First-principles data

Compound & Symmetry & Method & Result \\
\hline
ZnGeTeO6 & P312 & hybrid DFT (HSE06) & net spin moment 0.00 μB/atom \\
TaWPt2 & P4/mmm & DFT (r2SCAN) & enthalpy of formation -0.45 eV/atom \\